DFT results

Within DFT (r2SCAN), the Mössbauer hyperfine parameters of 189Os in OsRbO3 (P63/mmc, #194) is found to have an Os quadrupole coupling constant of -8.96 mm/s, an EFG V_zz (Os) of -12.6 ×10²¹ V/m² and an asymmetry parameter η of the Os EFG tensor of 0.00. Within DFT (r2SCAN), the Mössbauer hyperfine parameters of 189Os in OsNa5O6 (C2/m, #12) is found to have an Os quadrupole coupling constant of 9.97 mm/s, an EFG V_zz (Os) of 14.0 ×10²¹ V/m² and an asymmetry parameter η of the Os EFG tensor of 0.11. Within DFT (r2SCAN), the 189Os Mössbauer spectrum of SrOs4Sb12 (Im-3) is found to have an Os quadrupole coupling constant of 9.20 mm/s, an EFG V_zz (Os) of 12.9 ×10²¹ V/m² and an asymmetry parameter η of the Os EFG tensor of 0.00. The Mössbauer hyperfine parameters of 189Os in OsRa3O6 (I4/m, #87) was studied in DFT (r2SCAN), where its Os quadrupole coupling constant equals -11.86 mm/s, its EFG V_zz (Os) equals -16.7 ×10²¹ V/m² and its asymmetry parameter η of the Os EFG tensor equals 0.00. Within r2SCAN+rVV10, the Mössbauer hyperfine parameters of 189Os in OsCsCl6 (R-3m, #166) is found to have an Os quadrupole coupling constant of 0.83 mm/s, an EFG V_zz (Os) of 1.16 ×10²¹ V/m² and an asymmetry parameter η of the Os EFG tensor of 0.00. Within r2SCAN+rVV10, the Mössbauer hyperfine parameters of 189Os in OsTl2KCl8 (P2/m, #10) is found to have an Os quadrupole coupling constant of -12.16 mm/s, an EFG V_zz (Os) of -17.1 ×10²¹ V/m² and an asymmetry parameter η of the Os EFG tensor of 0.02. Within r2SCAN+rVV10, the Mössbauer hyperfine parameters of 189Os in OsHgO4 (C2/c, #15) is found to have an Os quadrupole coupling constant of 3.95 mm/s, an EFG V_zz (Os) of 5.54 ×10²¹ V/m² and an asymmetry parameter η of the Os EFG tensor of 0.76. Within DFT (r2SCAN), the Mössbauer hyperfine parameters of 121Sb in RhAcSbO6 (P-31c, #163) is found to have a Sb quadrupole coupling constant of -3.33 mm/s, an EFG V_zz (Sb) of 7.60 ×10²¹ V/m² and an asymmetry parameter η of the Sb EFG tensor of 0.16. The Mössbauer hyperfine parameters of 189Os in PbOsP2O8 (C2/m, #12) was studied in DFT (r2SCAN), where its Os quadrupole coupling constant equals -24.92 mm/s, its EFG V_zz (Os) equals -35.0 ×10²¹ V/m² and its asymmetry parameter η of the Os EFG tensor equals 0.63. The Mössbauer hyperfine parameters of 189Os in OsLu2Ba3O9 (P-3m1, #164) was studied in DFT (r2SCAN), where its Os quadrupole coupling constant equals -2.53 mm/s, its EFG V_zz (Os) equals -3.56 ×10²¹ V/m² and its asymmetry parameter η of the Os EFG tensor equals 0.00. Within DFT (r2SCAN), the 121Sb Mössbauer spectrum of Ag2BiSbSe4 (I-4m2) is found to have a Sb quadrupole coupling constant of -1.54 mm/s and an EFG V_zz (Sb) of 3.52 ×10²¹ V/m². Within DFT (r2SCAN), the Mössbauer hyperfine parameters of 189Os in OsRb3Cs2O6 (C2/m, #12) is found to have an Os quadrupole coupling constant of 14.25 mm/s, an EFG V_zz (Os) of 20.0 ×10²¹ V/m² and an asymmetry parameter η of the Os EFG tensor of 0.11. Within DFT (r2SCAN), the Mössbauer hyperfine parameters of 189Os in OsSrF6 (P-1, #2) is found to have an Os quadrupole coupling constant of 25.14 mm/s, an EFG V_zz (Os) of 35.3 ×10²¹ V/m² and an asymmetry parameter η of the Os EFG tensor of 0.03. Within r2SCAN+rVV10, the Mössbauer hyperfine parameters of 189Os in OsCuBr6 (C2/m, #12) is found to have an Os quadrupole coupling constant of 11.93 mm/s, an EFG V_zz (Os) of 16.7 ×10²¹ V/m² and an asymmetry parameter η of the Os EFG tensor of 0.16. Within DFT (r2SCAN), the Mössbauer hyperfine parameters of 189Os in OsCs4O4 (I4/m, #87) is found to have an Os quadrupole coupling constant of 20.80 mm/s, an EFG V_zz (Os) of 29.2 ×10²¹ V/m² and an asymmetry parameter η of the Os EFG tensor of 0.00. Within DFT (r2SCAN), the 189Os Mössbauer spectrum of LaOs4Sb12 (Im-3) is found to have an Os quadrupole coupling constant of 9.09 mm/s, an EFG V_zz (Os) of 12.8 ×10²¹ V/m² and an asymmetry parameter η of the Os EFG tensor of 0.00.